crystal, symmetry, functional, calculated smallest valence-to-conduction band separation at the same k-point [eV]
Mg2SCl2, P-3m1, hybrid DFT (HSE06), 5.40
Cu2ScAlS4, I-4, DFT (r2SCAN), 1.91